We ran r2SCAN+U on pseudobrookite magnesium dititanate (temperature: 300, carriers: holes, doping: 19) and found that its hole mobility μ_h at room temperature along the second-highest-mobility axis (AMSET) is 9 cm2/V·s, its polar optical phonon (POP) fraction of intrinsic hole scattering at room temperature is 90 %, its polar optical phonon scattering rate of holes in the pure crystal at room temperature is 36.5 per ps, its hole drift mobility μ computed using AMSET at a carrier density of 10¹⁹ cm⁻³ and 300 K is 15 cm2/V·s, its AMSET electrical conductivity at room temperature for a hole concentration of 10¹⁹ cm⁻³ is 24 S/cm and its doping-optimised p-type AMSET power factor along the most favourable axis at room temperature is 27.0 μW/(cm K²).
We ran DFT-r2SCAN on ScAlCO [P63mc] (temperature: 300, carriers: holes, doping: 19) and found that its hole mobility μ_h at room temperature along the second-highest-mobility axis (AMSET) is 121 cm2/V·s, its polar optical phonon (POP) fraction of intrinsic hole scattering at room temperature is 82 %, its polar optical phonon scattering rate of holes in the pure crystal at room temperature is 18.2 per ps, its hole drift mobility μ computed using AMSET at a carrier density of 10¹⁹ cm⁻³ and 300 K is 69 cm2/V·s, its AMSET electrical conductivity at room temperature for a hole concentration of 10¹⁹ cm⁻³ is 110 S/cm and its doping-optimised p-type AMSET power factor along the most favourable axis at room temperature is 37.3 μW/(cm K²).